DFT results

Formula & Symmetry & Method & Mass density [g/cm³] & Average nearest-neighbor distance [Å] & Unit-cell edge length a [Å] & b-axis length [Å] & Unit-cell parameter c [Å] & Lattice angle β of the conventional cell [degrees] \\
\hline
K₄Pb₂Bi₃Sb & Cm, #8 & r2SCAN & 5.040 & 3.239 & 16.49 & 7.762 & 7.634 & 117.2 \\